Simulation summary

When the B–Co pair (neutral atoms, isolated) (lowest-energy electronic solution found, vs. two non-interacting atoms) is calculated with scalar-relativistic MP2 (remark: not checked against measurements), the energy relative to the separated atoms at R = 0.8 Å is 44.08 eV. We ran ωB97X-D3(BJ) on an intermediate in the gas-phase ligand-exchange reaction TiCl₄ + BH₃ → TiHCl₃ + BH₂Cl (singlet, with both the reactant and the product bonds) and found that its B–Cl separation for the bond created by the reaction is 1.89 angstrom and its B-Cl MBO (bond formed on reaction) is 0.88. We ran harmonic transition-state theory on r2SCAN+rVV10//rev-vdW-DF2 on the formation of CH* and adsorbed atomic carbon from CHC* on Al-terminated gamma-TiAl(110) (remark: the same calculation in rev-vdW-DF2 missed its lab check on barriers; the slab's lower magnetic state isn't used) and found that its decadic logarithm of the forward rate coefficient in s⁻¹ at 200 °C is 3.3, its decadic logarithm of the forward rate coefficient in s⁻¹ at 300 °C is 5.0, its decadic logarithm of the forward rate coefficient in s⁻¹ at 400 °C is 6.3 and its log10(k_rev/s⁻¹) at 300 °C, per site at unit coverages is 2.3. We ran transition-state theory on r2SCAN+rVV10 on the reaction O-H* + WCl5 → O-WCl4* + HCl at a full inhibitor layer of (dimethylamino)trimethylsilane (bound by SiMe3(NMe2) + H* → SiC3H9* + C2H7N; 2.7 per nm²), less one molecule per cell, on amorphous Al2O3 with 7.2 OH per nm² (1.11 nm² cell, gas at 10 Pa) (remark: not checked against measurements; an unconfirmed saddle; one patch of a glass that a learned potential made; the slab has a lower form; with estimated vibrations) and found that its log10(r_net / s⁻¹) per site at 250 °C, competing reactions neglected is 4.1, its log10(r_net / s⁻¹) per site at 400 °C, competing reactions neglected is 4.0 and its log10(r_net / s⁻¹) per site at 550 °C, competing reactions neglected is 4.0. When the transition state of the gas-phase abstraction SiH4 + H → SiH3 + H2 (doublet path) is calculated with ωB97X-D3(BJ), the magnitude of the imaginary vibrational frequency is 1078 1/cm, the total Hirshfeld charge of the reactant 1 fragment is 0.02 e and the net spin population on the first reactant fragment is 0.37. When atomic H on the Al/Ir-terminated IrAl(110) surface (2.0 H atoms/nm², most stable site) is calculated with r2SCAN+rVV10 on rescaled rev-vdW-DF2 geometries (remark: the same calculation in rev-vdW-DF2 missed its lab check on pure metals), the E_ads(H) vs. ½ H₂(g) (exothermic if < 0) is -0.72 eV. We ran r2SCAN+rVV10 on a shorted capacitor of tetragonal (P4mm) BaTiO3 (001) between Pd(001) electrodes (16 cation planes thick, ending in TiO2 below and BaO above, fcc Pd strained to fit the film, abrupt single-domain model, polarized toward the top interface, reached by spontaneous reversal from the opposite polarity) (remark: not checked against measurements) and found that its out-of-plane electric field E_film (negative if opposed to the polarization P) is 0.5 MV/cm. When the aqueous cleavage of the Si-Si bond of Si(AsH2)(SiH3)(OH)-SiH3 (a cluster model of silicon with arsenic) by HF2⁻ (3 extra explicit H2O, [etchant] = 1 M, associative pathway) is calculated with ωB97M-V/SMD//B3LYP-D4 (remark: this method missed its lab check), the product complex (PC) electronic energy relative to infinitely separated reactants is -156.6 kJ mol⁻¹. We ran B2GP-PLYP-D3(BJ)//ωB97X-D3(BJ) on the gas-phase dissociation AlMe(iPr) → Al(iPr) + CH3 (remark: not checked against measurements) and found that its dissociation energy at 0 K is 1.86 eV. We ran DFT-r2SCAN on the lithium-oxygen pair (Liᵢ–Oᵢ) in Si (charge +1, Cs symmetry, local vibrational mode: the 3rd highest of 4, mainly a stretch of O-Li) and found that its harmonic frequency is 565 1/cm, its harmonic frequency calculated in the 64-atom host supercell with one k-point is 573 1/cm and its ¹⁸O-labelled mode wavenumber in the harmonic approximation (label replacing the ¹⁶O of the defect) is 558 1/cm. We ran LAK on r2SCAN geometries on an O atom (bonded to 2 In and 2 Zn; 3.32 Å from the defect) at interstitial H (charge -1; as a hydroxyl; nearest metals Zn at 2.4 Å, Zn at 2.4 Å, Zn at 2.5 Å, In at 2.7 Å and In at 3.0 Å) in amorphous ternary oxide containing indium and zinc in a mole ratio of 1 to 1 (remark: such values missed their lab check; a learned potential made the glass; it may ionize in a larger cell; metals trap two of the electrons, and in HSE06 such forms are almost never as stable as charge +1) and found that its nuclear quadrupole coupling constant C_Q of ¹⁷O is 2.98 MHz. When [Sn(H₂PO₄)(H₂O)₄]⁺ = [Sn(HPO₄)(H₂O)₃] + H₂O + H⁺ (aqueous) (ligand, in any protonation state: phosphate) is calculated with ωB97M-V/SMD//B3LYP-D4 with 12 explicit outer waters plus a DLPNO-CCSD(T) correction found without them (remark: the same calculation in ωB97M-V/SMD missed its lab check; the method's mean absolute error on like measurements is 1.9 log units), the negative base-10 logarithm of the acid dissociation constant at 25 °C is 1.1. We ran PBE0-D3(BJ)/SMD//B3LYP-D4 with 12 explicit outer waters on the reaction [Fe(H₂O)₆]³⁺ + C₆H₅N₃ ⇌ [Fe(C₆H₅N₃)(H₂O)₅]³⁺ + H₂O in aqueous solution (ligand, in any protonation state: benzotriazole) (remark: the same calculation in ωB97M-V/SMD missed its lab check; the method's mean absolute error on like measurements is 2.2 log units) and found that its log K for binding at 25 °C is 0.0. We ran transition-state theory on optB88-vdW//r2SCAN+rVV10 on butanethiol adsorbed on θ-TaN(0001), with a full layer of NH in the places of the next N (0.89 nm² cell) (remark: not checked against measurements; a structure isn't fully relaxed; its electronic state is in doubt) and found that its Arrhenius Ea for molecular desorption at 250 °C is 0.58 eV, its log10 of the first-order rate constant for molecular desorption in s⁻¹ at 150 °C is 10.3, its log10 of the first-order rate constant for molecular desorption in s⁻¹ at 250 °C is 11.6, its log10 of the first-order rate constant for molecular desorption in s⁻¹ at 350 °C is 12.5 and its log10 of the first-order rate constant for molecular desorption in s⁻¹ at 450 °C is 13.1. When Sb on Ga's site at the I1 stacking fault on (0001) in GaN (P63mc) (charge 0) is calculated with HSE06 on r2SCAN geometries (remark: not checked against measurements; a lower structure may be missing), the ΔE_seg (site adjacent to the fault plane, nearest position, negative = segregation favored) is -0.144 eV. When the initial uptake of HfCl4 after the inhibitor (dimethylamino)trimethylsilane (100 Pa; a layer with a one-molecule gap in each cell wherever it stays) on bare Mo(110) as against amorphous SiO₂ with 4.1 × 10¹⁴ OH/cm² (precursor partial pressure 10 Pa) is calculated with transition-state theory on optB88-vdW//r2SCAN+rVV10 (no better than guessing on published processes) (remark: r2SCAN+rVV10 missed its lab check on sticking probabilities; first steps on ideal surfaces, not a film's selectivity; one patch of a glass that a learned potential made; the slab has a lower form; this approach missed its lab check on selectivity; uptake on Mo(110) may be too high; uptake on SiO2 may be too high), the log10(R_Mo(110)/R_SiO₂) for uptake at 150 °C is 0.4 and the log10(R_Mo(110)/R_SiO₂) for uptake at 250 °C is 1.0. When an O atom (neighbours Zn at 1.99 Å (which has 4 O), In at 2.07 Å (4 O), In at 2.10 Å (6 O), Zn at 2.47 Å (4 O); 2.62 Å from the defect) at interstitial H (charge -1; as H on metal; nearest metals Zn at 1.7 Å, In at 2.0 Å, Zn at 2.4 Å, Ga at 3.2 Å and In at 3.2 Å) in amorphous indium gallium zinc oxide with an atomic ratio of In:Ga:Zn = 4:2:3 is calculated with LAK ΔSCF on r2SCAN geometries (remark: not checked against measurements; a learned potential made the glass; usually not the lowest form at this charge; without the cell's charged background, about 0.2 eV higher per unit of positive charge), the O 1s core-level shift (CLS) from the mean O binding energy in the pristine film is -0.46 eV. When a surface Ga atom (bonded to 4 O, and to Cl of the adsorbate; 2.0 Å below the adsorbate-free surface's top heavy atom) beside reacted TaCl5 (split into Cl4Ta (on In and O) and Cl (on Ga)) on amorphous InGaZnO₄ with 6.9 OH groups/nm² (adsorbate coverage of 0.86 per nm²) is calculated with r2SCAN+rVV10 (remark: one small patch, and a learned potential made the glass; the surface is metastable, as it has a lower form; other products may be lower), the minimum bond distance r_min(Ga–O) is 1.87 angstrom, the maximum bond distance r_max(Ga–O) is 2.01 angstrom and the surface–adsorbate Ga–Cl bond length is 2.29 angstrom. We ran r2SCAN+rVV10 on the reaction [C5H7O2]* + Mo(cht)(CO)3 → [C5H7O2]Mo(cht)(CO)2* + CO (Mo(cht)(CO)3 = tricarbonyl(cycloheptatriene)molybdenum) at a full inhibitor layer of acetylacetone (enol) (bound by Hacac + NH2* → C5H7O2* + NH3; 3.4 per nm²) on a-Si₃N₄ with 4.3 NH₂/nm² and 4.3 NH/nm² (1.16 nm² supercell) (remark: not checked against measurements; an unconfirmed saddle; its edge-sharing tetrahedra may be unusually reactive; one patch of a glass that a learned potential made; the slab has a lower form) and found that its TS energy relative to separated reactants is 0.74 eV and its ETS − EIS, with the adsorbed state as initial state (IS) is 1.40 eV. When Sb substituting for Ru at an intrinsic stacking fault (ISF) on (111) in cubic Ru (Fm3̄m) (relative to the bulk site) is calculated with RPBE on rescaled r2SCAN geometries (VASP) (remark: not checked against measurements; the reference site may not be converged), the site energy ΔE in a hexagonal (ABA) stacking environment, 1.1 Å from the central plane of the planar defect is 0.738 eV, the E_seg (cubic stacking, 3.2 Å from the fault midplane) is 0.234 eV and the E_seg (cubic stacking, 5.4 Å from the fault midplane) is -0.049 eV. We ran transition-state theory on HSE06-D3(BJ)//r2SCAN+rVV10 on the ligand transfer F* + BCl3 → Cl* + BFCl2, which hands Cl to the added Al atom (originally bonded to 5 F; already with 2 Cl in place of as many F) on α-AlF₃(011̄2) plus one AlF₃ unit (1.92 nm² surface cell) (remark: r2SCAN+rVV10 missed its lab check on barriers; a higher saddle may lie on the way; the barrier may be largely the molecule's release from another site) and found that its base-10 logarithm of the forward rate per unoccupied site in s⁻¹, from the gas at 1 Torr, 150 °C is -4.8, its base-10 logarithm of the forward rate per unoccupied site in s⁻¹, from the gas at 1 Torr, 250 °C is -3.7, its base-10 logarithm of the forward rate per unoccupied site in s⁻¹, from the gas at 1 Torr, 350 °C is -2.9, its log10 k_ads→TS (s⁻¹) at 150 °C, adsorbed state as reactant is -4.0, its log10 k_ads→TS (s⁻¹) at 250 °C, adsorbed state as reactant is -0.6 and its log10 k_ads→TS (s⁻¹) at 350 °C, adsorbed state as reactant is 1.6. When aluminum- and cerium-doped Pca2_1 HfO₂ with the two dopants on 12.5% and 6.25% of the cation sites respectively and 3.12% of the O sites vacant for charge compensation (0 GPa, one Hf₂₆Al₄Ce₂O₆₂ quasirandom supercell, lowest of the unconstrained ferroelectric switching paths found, 32 formula units) is calculated with r2SCAN+rVV10 (remark: not checked against measurements; the path passes a structure below both polar states), the ferroelectric switching barrier is 15.0 meV per formula unit. We ran optB88-vdW//rev-vdW-DF2 on the reaction SiH2OH* → SiH2* + OH* on Si-terminated tetragonal MoSi2(112) (remark: not checked against measurements) and found that its surface reaction energy ΔE, each adsorbate in its own cell is -0.36 eV. We ran optB88-vdW//rev-vdW-DF2 on the reaction Al(Me-amd)(C2H5)* → Al(Me-amd)* + C2H5* on Al-terminated θ-CuAl2(001) (Me-amd: N,N'-dimethylacetamidinate) (remark: this method puts whole depositions too far uphill) and found that its surface reaction energy ΔE, each adsorbate in its own cell is 0.33 eV.